First-principles data

HSE06 on r²SCAN geometries run on amorphous indium-gallium oxide (1:2 In:Ga), O atom (bonded to 1 In and 3 Ga; to 3 Ga without the defect; 2.55 Å from the defect) at an O vacancy (charge 0; the missing O was bonded to 1 In and 2 Ga; nearest metals Ga at 1.6 Å, In at 1.7 Å, Ga at 1.9 Å, Ga at 3.0 Å and Ga at 3.4 Å) (remark: such values missed their lab check; a learned potential made the glass) finished: ¹⁷O QCC (C_Q) = 5.02 MHz
HSE06 on r²SCAN geometries run on amorphous form of Ga2O3, O atom (bonded to 3 Ga; 3.42 Å from the defect) at an O vacancy holding one H (charge +1; as H on metal; the missing O was bonded to 3 Ga; nearest metals Ga at 2.0 Å, Ga at 2.0 Å, Ga at 2.2 Å, Ga at 3.1 Å and Ga at 3.3 Å) (remark: such values missed their lab check; a learned potential made the glass) finished: ¹⁷O QCC (C_Q) = 5.21 MHz
LAK on r²SCAN geometries run on amorphous indium-zinc oxide (2:1 In:Zn), O atom (bonded to 3 In and 1 Zn; 3.27 Å from the defect) at interstitial H (charge +1; as a hydroxyl; nearest metals In at 2.7 Å, In at 2.8 Å, Zn at 2.8 Å, In at 2.9 Å and In at 3.1 Å) (remark: such values missed their lab check; a learned potential made the glass) finished: ¹⁷O QCC (C_Q) = -0.77 MHz
LAK on r²SCAN geometries run on amorphous indium-zinc oxide (1:1 In:Zn), O atom (bonded to 3 In at 2.05 to 2.21 Å), defect-free, quenched sample 7 (remark: such values missed their lab check; a learned potential made the glass) finished: ¹⁷O QCC (C_Q) = 4.91 MHz